## one Nb atom on a free-standing 1H-MoTe₂ sheet with an O impurity on one Te site of the upper surface, landing site for approach from below
r2SCAN+rVV10 results
Bader charge of Nb: 0.58 e
Hirshfeld moment of Nb: 3.45 μB
net spin moment: 5 μB
shortest Nb-Te distance: 2.73 Å

## Ta₄N₃ (#139), Nbᵢ migration, rock-salt (B1) derivative with ordered vacancies
r²SCAN results
Bader charge of Nb (in the lowest state): 1.08 e
magnetic moment of Nb (in the lowest state): 0 μB
relaxation volume (in the lowest state): 21.4 Å³
shortest Nb-N distance (in the lowest state): 2.08 Å
shortest Nb-Ta distance (in the lowest state): 2.36 Å

## Re (#194), Nb_Re
r²SCAN results
Bader charge of Nb: 1.16 e
magnetic moment of Nb: 0 μB
relaxation volume: 3.4 Å³
shortest Nb-Re distance: 2.79 Å